Computed values

1. Rh2IrAl8 (Cm, no. 8): DFT (r2SCAN) ωp 4.21 eV, rms electron group velocity at EF 5.86 ×10⁵ m/s, bulk resistivity × electron mean free path 17.6 ×10⁻¹⁶ Ω m², smallest principal plasma frequency 2.96 eV, max. plasma freq. 5.67 eV, ρλ along the most favorable axis 10.5 ×10⁻¹⁶ Ω m²
2. TiVGeC (P-3m1, no. 164): DFT (r2SCAN) ωp 4.03 eV, rms electron group velocity at EF 4.74 ×10⁵ m/s, bulk resistivity × electron mean free path 15.1 ×10⁻¹⁶ Ω m², smallest principal plasma frequency 2.97 eV, max. plasma freq. 4.46 eV, ρλ along the most favorable axis 12.1 ×10⁻¹⁶ Ω m²